| Formula | Case | Theory | Remark | Minimum interatomic distance to Ti [Å] |
|---|---|---|---|---|
| titanium interstitial in amorphous HfAl$_{2}$O$_{5}$ | charge +3, mean over cells' lowest sites | DFT-r2SCAN | this method missed its lab check; a learned potential made the glass | 1.92 |
| Ti_i in a-SiCN:H ([H] = 21 at.%) | charge 0, mean over cells' lowest sites | DFT-r2SCAN | this method missed its lab check; the glass is a bond-switching model; the guest binds to a flaw of the glass in some cells | 1.82 |